First-principles data

When Cs₂Ca₂PAs (space group P2₁/m) is calculated with BEEF-vdW (remark: doubtful: it includes the strain energy of another functional's geometry), the relative energy vs. P4mm ordering is -0.741 meV/atom.
We ran GGA-PBEsol on Re₂AlGaSi₂ (space group P2₁/m) and found that its relative energy vs. P4mm ordering is 4.581 meV/atom.
When Tl₂Ag₂SeS (space group I4̄m2) is calculated with optB88-vdW (remark: doubtful: it includes the strain energy of another functional's geometry), the relative energy vs. P4mm ordering is -1.527 meV/atom.
When MnCo₂Al₂Ga₂ (space group F222) is calculated with r²SCAN (remark: doubtful: it includes the strain energy of another functional's geometry), the relative energy vs. P4mm ordering is 3.047 meV/atom.
We ran LAK on MgTaPtAu (space group I-4m2) (remark: doubtful: it includes the strain energy of another functional's geometry) and found that its relative energy vs. P4mm ordering is 8.841 meV/atom.
When FeCo2Ir2ZnGa2 (space group P-4m2) is calculated with HSE (remark: doubtful: it includes the strain energy of another functional's geometry), the relative energy vs. P4mm ordering is -36.55 meV/atom.
When Co₂AgCu (space group Pmma) is calculated with HSEsol (remark: doubtful: it includes the strain energy of another functional's geometry), the relative energy vs. P4mm ordering is -6.230 meV/atom.
When CsKNa₂Te₂ (space group P2₁/m) is calculated with optB88-vdW (remark: doubtful: it includes the strain energy of another functional's geometry), the relative energy vs. P4mm ordering is -4.232 meV/atom.
When ZrV₂WN₂ (space group Pmma) is calculated with HSE12s (remark: doubtful: it includes the strain energy of another functional's geometry), the relative energy vs. P4mm ordering is -61.02 meV/atom.
When TaNbWMo (space group Imm2) is calculated with TM (remark: doubtful: it includes the strain energy of another functional's geometry), the relative energy vs. P4mm ordering is 0.890 meV/atom.
When Sr2Ag2SeTeF2 (space group Cm) is calculated with rev-vdW-DF2 (remark: doubtful: it includes the strain energy of another functional's geometry), the relative energy vs. P4mm ordering is 2.213 meV/atom.
We ran BLYP on Sc₂YAlN₄ (space group Cm) (remark: doubtful: it includes the strain energy of another functional's geometry) and found that its relative energy vs. P4mm ordering is -40.52 meV/atom.
We ran HSE on MgY₂Ag (space group I4̄m2) (remark: doubtful: it includes the strain energy of another functional's geometry) and found that its relative energy vs. P4mm ordering is 11.61 meV/atom.